Computed values

r²SCAN+rVV10 predicts that a gain peak (mostly the antisymmetric C-H stretch of CH3 bonded to N; the higher in wavenumber of 2 such) in the infrared difference spectrum (after less before, reacting groups only, field normal to the surface, 20 cm-1 line width) of the step Al-O-H* + Hf(NMe2)4 → Al-O-Hf(NMe2)3* + HNMe2 (earlier: AlMe3 monomer binds at O-H and loses Me as CH4, then H2O replaces the grafted group's Me with OH, releasing CH4 (twice)) on α-cristobalite SiO2(101) slab bearing 4.9 single silanols (≡Si-OH) per square nanometer of surface (1.6 nm² cell) (remark: not checked against measurements; the product may have lower forms) has a per-cell gain in infrared absorption intensity, given as that of one equally tall line of 37 km/mol.